DFT results

We ran DFT-PBEsol on a (110) slab of Hf2MnRh (space group Fm-3m) (9.0 Å film) and found that its average nearest-neighbour interatomic distance is 2.693 Å, its height difference between the highest and lowest nuclei in the film is 6.812 Å and its minimum distance between any two atoms is 2.636 Å.